(010) La3Ni4Si2 surface (C2/m), 6.0 Å thick | r²SCAN+rVV10 | work function 3.31 eV
(0001) MnFe4 surface (R-3m), 12.1 Å thick | WC | work function 3.74 eV